Calculated properties

solute Co atom at the [11̄0] symmetric tilt CSL boundary Σ27(115) in fcc Cu, substituting for Cu 2.0 Å from the boundary plane, one solute atom per 1.00 nm²; r²SCAN (remark: this method missed its lab check); segregation energy relative to a substitutional site in bulk Cu (negative = favorable segregation) 0.06 eV